Within r2SCAN, TlLi in Pm-3m is found to have an avg. Bader charge (Li) of 0.86 e and an avg. Bader charge (Tl) of -0.86 e.

Within r2SCAN, In2Mg4La in P4_2/mnm is found to have a reflectivity at 450 nm of 60 %, a reflectivity at 550 nm of 62 %, a reflectivity at 633 nm of 66 % and a reflectivity at 650 nm of 67 %.

Within r2SCAN, Zr3NiPt2ZnAl2 in Amm2 is found to have an elastic shear modulus of 51.5 GPa, an elastic modulus (E) of 139 GPa, a Poisson ratio of 0.35, a mass density of 9.14 g/cc, an inverse volume compressibility of 158 GPa and a universal anisotropy factor AU of 4.4.

In4AuBiSe8 in R3m was studied in r2SCAN shifted to the HSE06 gap + spin-orbit coupling, where its ordinary refractive index at 589 nm equals 3.84 and its real part of the refractive index for E ∥ c at 589 nm equals 3.76.